DFT results

## monoclinic InGaZnO4 (P2/m, #10), Ir_Ga center, ordered cation distribution, stable (not metastable) configuration for each charge state
HSE06 hybrid DFT results
remark: not checked against measurements
relaxation volume at charge +2, Fermi level at the top of the valence band: 10.1 Å³
trace of the relaxation volume tensor for q = +2, EF at the CBM: 17.5 Å³
slope of defect formation energy vs. (001) biaxial tensile strain, charge state +2, Fermi level at VBM: 24 meV/%
∂E_form/∂ε for [100] uniaxial loading with free lateral relaxation, tensile strain positive, charge +2, Fermi energy at the VBM: -14 meV/%

## HCOO* on Pt(111)
rev-vdW-DF2 results
remark: this method missed its lab check
energy of formation from H2O(g), CH4(g) and H2(g): 1.70 eV

## cubic Ir (Fm-3m, #225), Mo diffusion via vacancies, substituting for Ir, as a complex with a vacant Ir site
r2SCAN meta-GGA results
Q_Bader(Mo), lowest-energy state: 1.22 e
Mo magnetic moment in the lowest-energy configuration: 0.0 μ_B
defect relaxation volume in the ground state: -4.2 Å³
d_min(Mo-Ir) in the lowest-energy configuration: 2.70 Å

## gas-phase reaction [CaEt2]2 → 2 CaEt2
ωB97M(2)//PBE0-D3(BJ) results
remark: not checked against measurements
dissociation enthalpy at 298 K: 250.4 kJ/mol